Computed values

## Eu3BiHf4O14 (R-3m)
r2SCAN meta-GGA results
ΔE_f: -3.32 eV per atom

## C6H8ClNO3 (P21/c, #14)
r2SCAN+rVV10 results
ΔE_f: -0.50 eV per atom

## InSnAsSe (P3m1, #156)
r2SCAN+rVV10 results
ΔE_f: -0.35 eV per atom

## stillwellite PrSiBO5
r2SCAN meta-GGA results
ΔE_f: -3.21 eV per atom

## Ca6Si2O (P21/c, #14)
r2SCAN meta-GGA results
ΔE_f: -1.02 eV per atom

## Na5FeO4 (Pbca, #61)
r2SCAN+U results
ΔE_f: -1.61 eV per atom

## Mg16PtAl12 (Cm)
r2SCAN meta-GGA results
ΔE_f: -0.10 eV per atom

## SrCe5P6 (C2/m, #12)
r2SCAN+rVV10 results
ΔE_f: -1.66 eV per atom